{"compound": "BeZnGe2As4", "space_group": "I-4", "system": "(110) surface, ending in As over ZnGe, from the bulk band edges", "method": "HSE06", "CBM depth below vacuum [eV]": 3.9}
{"compound": "CdZnS2", "space_group": "P-4m2", "system": "(100)-oriented surface, ZnS termination above CdS, from the bulk band edges", "method": "r²SCAN", "CBM depth below vacuum [eV]": 4.4}
{"compound": "Ag3CuIn4Te8", "space_group": "P-4", "system": "(110)-oriented surface, Te termination above Ag2In2Te2, from the bulk band edges", "method": "HSE06", "CBM depth below vacuum [eV]": 4.4}
{"compound": "Ga2CrMoO6", "space_group": "C2/c", "system": "(110)-oriented surface, O termination above Cr, from the bulk band edges", "method": "r2SCAN+U", "CBM depth below vacuum [eV]": 3.3}
{"compound": "Cd2OS", "space_group": "Cm", "system": "(30-1) surface, ending in 2 Cd over CdO2S2, from the bulk band edges", "method": "HSE06", "CBM depth below vacuum [eV]": 5.0}
{"compound": "SrCu2(SeO3)2Cl2", "space_group": "P21", "system": "(101)-oriented surface, CuCl termination above SeO, from the bulk band edges", "method": "r²SCAN", "CBM depth below vacuum [eV]": 5.1}
{"compound": "Zn3Mn3O8", "space_group": "C2/m", "system": "(20-1)-oriented surface, Zn termination above O, from the bulk band edges", "method": "HSE06", "CBM depth below vacuum [eV]": 5.0}
{"compound": "Cu2ZnSnSe2S2", "space_group": "Fmm2", "system": "(010)-oriented surface, ZnSnS2 termination above Se, from the bulk band edges", "method": "HSE06", "CBM depth below vacuum [eV]": 4.7}
{"compound": "ScGa(BO3)2", "space_group": "R-3", "system": "(01-12)-oriented surface, BO termination above 2 O, from the bulk band edges", "method": "r²SCAN", "CBM depth below vacuum [eV]": 3.5}
{"compound": "Be2Sn2As3P", "space_group": "C2", "system": "(11-1)-oriented surface, P termination above BeSn, from the bulk band edges", "method": "HSE06", "CBM depth below vacuum [eV]": 4.0}
{"compound": "KNb3O8 (potassium triniobate)", "space_group": "Cmcm", "system": "(010)-oriented surface, K termination above 2 O, from the bulk band edges", "method": "r²SCAN", "CBM depth below vacuum [eV]": 2.9}
{"compound": "LaScF6", "space_group": "Fm-3m", "system": "(110) surface, ending in 2 F over LaScF2, from the bulk band edges", "method": "r²SCAN", "CBM depth below vacuum [eV]": 3.6}
{"compound": "Zn2Si2SbAs3", "space_group": "C2", "system": "(11-1) surface, ending in SiAs over ZnAs, from the bulk band edges", "method": "HSE06", "CBM depth below vacuum [eV]": 3.9}
{"compound": "Sr3Cu2Fe2O5Se2", "space_group": "I4/mmm", "system": "(001)-oriented surface, a half layer of Cu termination above Se, from the bulk band edges", "method": "HSE06", "CBM depth below vacuum [eV]": 3.4}
{"compound": "Ba2SrWO6", "space_group": "I4/m", "system": "(001)-oriented surface, SrWO4 termination above O, from the bulk band edges", "method": "HSE06", "CBM depth below vacuum [eV]": 1.8}
{"compound": "β-tellurium trioxide", "system": "(01-12)-oriented surface, a half layer of O termination above O and Te, from the bulk band edges", "method": "r²SCAN", "CBM depth below vacuum [eV]": 8.2}